Calculated properties

MACE-MPA-0 (machine-learned potential) run on Y3Cu [P4/mmm], (110) surface, 9.8 Å thick finished: γ_surf = 0.81 J m-2
r2SCAN+D4 run on In3Al5PAs7 [Pm], neutral Al_As (site 7 of 7), 32-site supercell finished: theoretical largest energy gap near the Fermi level = 0.606 eV, theoretical E_LUMO − E_HOMO = 0.000 eV
DFT (PBEsol) run on Fr2Te3 [Cmc2_1], (110) surface, 20.8 Å thick finished: E_vac − E_VBM = 4.00 eV
r2SCAN meta-GGA run on ordered Ge0.75Sn0.25Pb [Cm] finished: mean Sn–neighbor distance (4 nearest neighbors) = 2.840 Å, mean Pb–neighbor distance (4 nearest neighbors) = 2.868 Å